Calculated properties

formula  system  functional  remark  ²⁹Si Fermi contact term [MHz]  anisotropic part b of the silicon-29 hyperfine interaction (where A∥ = a + 2b) [MHz]
4H-SiC  P-Ti pair (P_Si–Ti_Si), 4H polytype, charge 0, spin 1/2, on the quasi-cubic site of Si and the quasi-cubic site of Si, about C1 symmetry, nucleus: Si with 4 C at 1.84 to 1.90 Å, 3.19 Å from the atom with the most spin  r2SCAN on HSE06 geometries  the isotropic part lacks core polarization  -35.0  -1.38